First-principles data

| Crystal | Space group | Method | Linear dichroism of the S K edge [Mb] | Depth of the S K edge's first peak under the conduction band by the Bethe-Salpeter equation [eV] |
|---|---|---|---|---|
| HgAg2GeSe2S2 | C2 | BSE on r2SCAN | 0.19 | -1.0 |
| AgRb2PS4 | P-1 | BSE on r2SCAN | 0.63 | 1.8 |
| Ag3AsS4 | Pmn21 | BSE on r2SCAN | 0.37 | 0.6 |
| mercury aluminum sulfide HgAl2S4 | I-4 | BSE on r2SCAN | 0.05 | 0.5 |
| Ga2TeS2 | I41md | BSE on r2SCAN | 0.09 | 0.8 |
| chalcopyrite GaCuS2 | - | BSE on r2SCAN | 0.05 | -0.1 |
| Ba5OS4 | R-3m | BSE on r2SCAN | 0.05 | -2.8 |
| KAuS2O8 | C2/c | BSE on r2SCAN | 0.88 | -2.4 |
| Nb2Tl5S4Br9 | Immm | BSE on r2SCAN | 0.68 | 2.2 |
| Cu2AlBS4 | I-4 | BSE on r2SCAN | 0.08 | -0.7 |
| Cs2S3 | Cmc21 | BSE on r2SCAN | 0.61 | 2.2 |